{"compound": "BiNa₂O₆Sb", "space_group": "R3", "system": "+2% biaxial strain in the (0001) plane, other dimensions held", "method": "MACE-MPA-0 (machine-learned potential)", "energy relative to the unstrained cell [meV/atom]": 8.380, "mean in-plane stress, positive in tension [GPa]": 4.511}
{"compound": "europium zinc aluminum phosphide EuZnAlP₂", "space_group": "P2₁/m", "method": "DFT (PBEsol)", "magnetic moment [μB per atom]": 1.4}
{"compound": "Cd₂MgSTe₂", "space_group": "Imm2", "system": "+1% biaxial strain in the (100) plane", "method": "DFT (PBE)", "remark": "doubtful", "static dielectric constant": 11}
{"compound": "manganese gallium germanide MnGaGe", "space_group": "P4/nmm", "system": "-1% biaxial strain in the (100) plane", "method": "PET-OMat-S (machine-learned potential)", "volume [Å³ per atom]": 15}
{"compound": "BaMg4Si3", "space_group": "P4/mmm", "method": "DFT (PBEsol)", "density of states within about 0.2 eV of the Fermi level [states/eV per atom]": 0.175}
{"compound": "lithium niobate", "space_group": "C2/m", "system": "-1.6% uniaxial strain along [010]", "method": "DFT (PBEsol)", "remark": "doubtful", "hole mass (harmonic mean over directions) [m_e]": 1.464}
{"compound": "ZnCdO2", "space_group": "P4/mmm", "system": "+3.6% biaxial strain in the (100) plane", "method": "DFT (LDA)", "remark": "without LO-TO splitting", "highest zone-center phonon [cm⁻¹]": 454}
{"compound": "C₂SiTi", "space_group": "P3m1", "method": "DFT (LDA)", "density of states within about 0.4 eV of the Fermi level [states/eV per atom]": 0.452}
{"compound": "CHfN₅Nb₅", "space_group": "P3m1", "method": "DFT (PBEsol)", "volume [Å³ per atom]": 11}
{"compound": "sodium lithium tantalum oxide NaLiTa₂O₆", "space_group": "R3", "method": "MACE-MPA-0 (machine-learned potential)", "elastic constant C44 [GPa]": 65.35, "Poisson's ratio (Hill average)": 0.222, "longitudinal speed of sound in a polycrystal [km/s]": 5.347, "transverse speed of sound in a polycrystal [km/s]": 3.197, "elastic Debye temperature [K]": 463.8}
{"compound": "trigonal tellurium", "system": "+4.5% shear strain between [1-100] and [0001]", "method": "optB88-vdW", "energy relative to the unstrained cell [meV/atom]": 8.812, "shear stress [GPa]": 1.758}
{"compound": "hafnium vanadium oxide HfVO₄", "space_group": "P4/mmm", "method": "TPSS", "magnetic moment [μB per atom]": 0.2}